Within DFT (r2SCAN), BaSr3O8 (Imm2) (remark: doubtful: the cell and its end members may not have kept one structure) is found to have an energy of mixing from SrO2 and BaO2 in the Cmcm structure of 16.54 meV/atom.